Calculated properties

Task: estimate the DFT-r2SCAN result for Zn2Y2Cu2As3P in Cm.
Answer: lowest optical phonon at the zone centre (negative if imaginary) 67.76 cm⁻¹